First-principles data

Crystal, Symmetry, Case, Method, Remark, Result, experimental value
BiNbTe₂, P3̄m1, -, PBEsol, -, calculated band gap 0.00 eV, -
Sb₂SeTe₂, -, nanosheet, PBE+D3, -, calculated band gap 0.81 eV, -
Hf₃Fe₆Sn₂C, P3̄m1, on the lattice of Ti3Fe6Sn2C, PBEsol, -, ⟨dNN⟩ 2.370 Å; mean distance between the Hf site and its first-shell neighbors 2.469 Å, -
SnPt₃S₂Se₆, -, "nanosheet, -0.8% uniaxial strain along a shortest lattice vector", PBE, -, electron affinity 4.52 eV, -
Si₂GeO₆, C2, -, PBEsol, doubtful, average Ge-site bond length (4 nearest neighbors) 1.741 Å, -
zinc-blende GaAs, F-43m, "-3% biaxial strain in the (001) plane, other dimensions held", PBE, -, ⟨dNN⟩ 2.448 Å; smallest first-neighbour distance of gallium 2.448 Å; maximum distance from Ga to its first-shell neighbors 2.448 Å, -
CSi₉, R3m, -, PBE, -, crystallographic density Dx 2.382 g/cm^3; ⟨dNN⟩ 2.227 Å; a-axis lattice constant 3.729 Å; c lattice constant 45.97 Å; average C-site bond length (4 nearest neighbors) 2.148 Å, -
HfTi₃Se₅O₃, Pmm2, -, PBE, -, electronic density of states near the Fermi level (within about 0.4 eV) 0.271 states/eV per atom, -
BiAlPAs, P3m1, on the lattice of InAlPAs, PBEsol, -, minimum optical phonon frequency ω_min at the Γ point (imaginary modes negative) -46.04 cm^-1, -
Hf₂N₂O, P3̄m1, -, SevenNet-0 (machine-learned potential), -, formation energy -2.14 eV per atom, -
Li6PBi, P-6m2, -0.75% biaxial strain in the (0001) plane, PBEsol, -, "strain energy per atom 0.628 meV per atom; average in-plane normal stress (+ tensile, − compressive) -0.777 GPa", -
NiO, R3̄m, -, PBE, -, largest on-site spin moment 1.362 μB, "ordered moment = 1.8 μB (NaCl type, rhombohedrally distorted, for Ni)"
Cd₂SbI, -, nanosheet, HSE06, -, calculated band gap 0.74 eV, -
NbWMo, P3m1, at 6 GPa, PW91, -, cell volume per atom 16.1 Å³/atom, -
PtCu₄, R3̄m, -, r2SCAN, -, crystallographic density Dx 11.91 g/cm^3; ⟨dNN⟩ 2.532 Å; a-axis lattice constant 2.638 Å; c lattice constant 31.18 Å; average Pt-site bond length (12 nearest neighbors) 2.659 Å, -
C, Fd-3m, -, PBEsol, -, calculated Eg (direct) 5.572 eV, "smallest direct gap = 7.12 eV (diamond, natural diamond, onset of direct absorption, optical absorption)"
In₄GaP₄As, Cm, +1% biaxial strain in the (001) plane, HSE06@PBE, "doubtful: the k-mesh, or the interpolation on it, may be too coarse", calculated Eg (direct) 1.160 eV, -
Ge₂SSe, P2₁/m, "-2.4% uniaxial strain along [100], other dimensions held", GLLB-SC, -, electron band mass 0.26 m_e, -
ScAlN₂, Cm, -, SevenNet-l3i5 (machine-learned potential), -, cell volume per atom 12.2 Å³/atom, -
γ′-Fe₄N, Pm3̄m, spins ferromagnetic, PBE, -, a-axis lattice constant 3.791 Å; crystallographic density Dx 7.236 g/cm^3; ⟨dNN⟩ 2.052 Å, "Fe4N (E2_1 cubic, Pm-3m): density = 7212 kg/m³; Fe4N (antiperovskite, Pm-3m): a = 3.795 Å (bulk)"
Ca₂Co₁₂As₇, P3̄, -, PBE, -, a-axis lattice constant 9.417 Å; c lattice constant 3.696 Å, -
W₄S₃Se₅, Cm, +0.75% biaxial strain in the (100) plane, PBE+D3(BJ), -, cell volume per atom 19.1 Å³/atom, -
AgCuAl, I4mm, -, PET-OMAD-S (machine-learned potential), without LO-TO splitting, ω_max(Γ) 256 cm^-1, -
IrCu₆Al, R3̄m, -2% biaxial strain in the (0001) plane, LDA, -, cell volume per atom 11.5 Å³/atom, -
Zr₂SiN₃, P3̄m1, -, MACE-MPA-0 (machine-learned potential), -, formation energy -1.07 eV per atom, -
Co₂FeAl, Fm3̄m, -, EAM (force field), -, cell volume per atom 12.2 Å³/atom, -
SnPtS₄, P2/m, +2% biaxial strain in the (001) plane, HSE06@PBE, "doubtful: the step to a band edge, which was taken from another method's bands, may not hold here", calculated band gap 1.42 eV, -
In₂GaAlN₄, P2₁, +4.5% shear strain between [100] and [010], PBEsol, -, strain energy per atom 5.574 meV per atom; shear stress 3.048 GPa, -
PbIrAs₂, R3m, at 4 GPa, PBEsol, -, electronic density of states near the Fermi level (within about 0.2 eV) 0.469 states/eV per atom; mean Fermi speed 5.512 10⁵ m/s, -
Na₂AuAlCl₆, P4/mmm, -, PBEsol, -, formation energy -1.20 eV per atom, -
ScYAlN₃, P3m1, -, PBE, -, electron band mass 0.29 m_e, -
La2NiCdSb4, P-4m2, -, PBE, -, cell volume per atom 26.2 Å³/atom, -